1. SnBrF (space group P4/nmm): r²SCAN+rVV10 energy of formation -1.62 eV/atom
2. Cu<sub>2</sub>CaLiAs<sub>2</sub> (space group P-3m1): r²SCAN energy of formation -0.69 eV/atom
3. Tl<sub>2</sub>CdSb (space group P4/nmm): r²SCAN energy of formation 0.00 eV/atom
4. IrBaRbH<sub>6</sub> (space group P4/nmm): r²SCAN energy of formation -0.64 eV/atom
5. Pt<sub>4</sub>PuGe<sub>12</sub> (space group Im-3): GGA-PBEsol energy of formation -0.34 eV/atom
6. In<sub>2</sub>IrCo (space group Fm-3m): GGA-PBEsol energy of formation 0.02 eV/atom
7. CdNa<sub>4</sub>P<sub>2</sub> (space group R-3m): r²SCAN+rVV10 energy of formation -0.44 eV/atom
8. RaLiCl<sub>3</sub> (space group P4/mbm): HSE energy of formation -2.37 eV/atom
9. La2NiO4 (space group Immm): r²SCAN+U energy of formation -2.96 eV/atom
10. PbIn<sub>2</sub>Ni<sub>3</sub> (space group P6/mmm): r²SCAN+rVV10 energy of formation -0.13 eV/atom
11. Pr2MgCu6 (space group C2/m): r²SCAN energy of formation -0.10 eV/atom
12. AuPt<sub>2</sub>Cs<sub>3</sub>Ge<sub>2</sub> (space group Cmcm): r²SCAN+rVV10 energy of formation -0.36 eV/atom
13. Ni4Be3Ge (space group P4/mmm): GGA-PBEsol energy of formation -0.37 eV/atom
14. PdSr<sub>2</sub>LiH<sub>6</sub> (space group P4/mmm), spin-unpolarized: r²SCAN energy of formation -0.56 eV/atom
15. GeAs4Te7 (space group P-3m1): optB86b-vdW energy of formation -0.02 eV/atom
16. CsBaP (space group P4/nmm): r²SCAN energy of formation -0.86 eV/atom
17. Ba3TaAs3O (space group Pnma): r²SCAN+rVV10 energy of formation -1.70 eV/atom
18. Ni2CoWO6 (space group R3): r²SCAN energy of formation -1.60 eV/atom
19. BaTe<sub>2</sub>Br (space group Cmcm): r²SCAN+rVV10 energy of formation -1.45 eV/atom
20. Ac2CdSe4 (space group Fd-3m): r²SCAN+rVV10 energy of formation -1.74 eV/atom
21. SrTl<sub>4</sub>I<sub>6</sub> (space group P4/mnc): r²SCAN+rVV10 energy of formation -1.04 eV/atom
22. In<sub>2</sub>Li (space group F-43m): r²SCAN energy of formation -0.22 eV/atom
23. SrGeF (space group R-3m): r²SCAN energy of formation -2.37 eV/atom
24. HfMnAg<sub>2</sub>Se<sub>4</sub> (space group Pm): r²SCAN+rVV10 energy of formation -0.79 eV/atom
25. W<sub>7</sub>Ba<sub>5</sub>Na<sub>4</sub>O<sub>28</sub> (space group P2): r²SCAN energy of formation -2.65 eV/atom
26. Cu<sub>4</sub>Y<sub>3</sub>Sr<sub>3</sub>Si<sub>2</sub> (space group P3m1): r²SCAN energy of formation -0.38 eV/atom
27. Ti3Ta2S7 (space group P3m1): r²SCAN+D4 energy of formation -1.44 eV/atom
28. low-temperature trithallium lead pentabromide: r²SCAN+rVV10 energy of formation -1.00 eV/atom
29. AlNa<sub>4</sub>Ge (space group Amm2): r²SCAN energy of formation 0.00 eV/atom
30. PZT 50/50 (Pb<sub>2</sub>ZrTiO<sub>6</sub>) (space group P4mm): HSE energy of formation -2.45 eV/atom
31. Bi2O3 (space group P-3m1): r²SCAN energy of formation -1.17 eV/atom; vs measured: Bi2O3 (P21/c): formation enthalpy -573.9 kJ/mol
32. divanadium carbide (V<sub>2</sub>C) (space group Pnnm): r²SCAN energy of formation -0.57 eV/atom; vs measured: V2C (phase not stated): formation enthalpy -146 kJ/mol (298 K)